ordered AlP0.5As0.5 (R3m, No. 160) / LDA (remark: doubtful: it includes the strain energy of another functional's geometry) / energy of formation: -0.53 eV per atom
ordered W0.25Mo0.75S1.5Se0.5 (P-6m2, No. 187), V_{Mo}^{0} (site 1 of 2), 36-atom cell, from the pure elements / PBE (remark: doubtful: it includes the strain energy of another functional's geometry) / defect formation energy: 6.51 eV